Within HSE06 hybrid DFT, C on Si's site next to a vacancy of Si in beta-Si3N4 [P63/m] (charge 0, spin 1, about C1 symmetry, nucleus: N with 2 Si at 1.70 to 1.72 Å, with the most spin) (remark: the ground state is unsure) is found to have an isotropic ¹⁴N hfcc of 21.1 MHz, a nitrogen-14 anisotropic hyperfine parameter (A∥ − a)/2 of 17.8 MHz, a quadrupolar coupling constant C_Q for nitrogen-14 of 4.26 MHz, an asymmetry parameter η of 0.60, a Voronoi spin population of the atom of 0.758 electrons and a s-orbital spin population in the atom's PAW sphere of 0.024 electrons.